Task: estimate the HSE06 hybrid DFT result for V2CIn in P6_3/mmc.
Answer: lowest optical phonon at the zone centre (negative if imaginary) 71.28 cm⁻¹

Task: estimate the r2SCAN meta-GGA result for alpha-VBiPbO5 (at 2.5 GPa) (remark: without LO-TO splitting).
Answer: top optical phonon 871 cm⁻¹

Task: estimate the DFT (PBEsol) result for GaPd2La2As in P-6m2.
Answer: resistivity times mean free path, ρλ (in the basal plane) 17.48 10⁻¹⁶ Ω m², resistivity times mean free path, ρλ (along c) 17.26 10⁻¹⁶ Ω m², Poisson's ratio (Hill average) 0.388, longitudinal speed of sound in a polycrystal 3.885 km/s, transverse speed of sound in a polycrystal 1.660 km/s and elastic Debye temperature 199.0 K

Q: What does rMS-RPBEl give for Sc5GaN6 in P2/m?
A: The hole mass (harmonic mean over directions) is 0.404 m_e.

Q: What does r2SCAN meta-GGA give for NbZr3C2N2 in P-6m2?
A: The energy of formation is -1.3 eV per atom.

Q: What does DFT (PBEsol) give for TlGeGaF6 in P3 (on the lattice of TlSnGaF6)?
A: The mean distance to the nearest neighbour is 2.014 Å and the mean distance from the Ge site to its 3 nearest neighbours is 2.070 Å.

Q: What does r2SCAN meta-GGA give for Y3CuN2S2 in P-4m2?
A: The hole mass (harmonic mean over directions) is 1.031 m_e.

Task: estimate the r2SCAN meta-GGA result for Si4C3Ge in Pmm2 (+2% biaxial strain in the (001) plane) (remark: doubtful: the k-mesh, or the interpolation on it, may be too coarse).
Answer: longest distance from Ge to its first shell of neighbours 2.316 Å

Q: What does PBEsol on HSE06 bands with spin–orbit coupling give for AgYSe2 in Pmm2?
A: The electron mobility at 300 K (mean over directions) is 52.45 cm²/(V s) and the hole mobility at 300 K (mean over directions) is 60.41 cm²/(V s).

Task: estimate the r2SCAN meta-GGA result for AlBN2 in P-4m2 (+2% biaxial strain in the (001) plane).
Answer: lowest optical phonon at the zone centre (negative if imaginary) 256.1 cm⁻¹, mean lattice thermal conductivity at 300 K 80.20 W/(m K), lattice thermal conductivity across the c axis at 300 K 91.90 W/(m K) and mean lattice thermal conductivity at 300 K with a single isotope of each element 82.19 W/(m K)

Q: What does DFT (PBEsol) give for Al2MgSe4 in I-42m?
A: The elastic constant C33 is 47.93 GPa, the elastic constant C44 is 20.04 GPa and the Poisson's ratio (Hill average) is 0.299.

Q: What does PBEsol+SOC give for Co3CdO4 in P-4m2 (remark: not the ground state)?
A: The density of states within about 0.2 eV of the Fermi level is 0.977 states/eV per atom, the largest spin moment on one atom is 2.510 μB and the largest orbital moment on one atom, in size is 0.144 μB.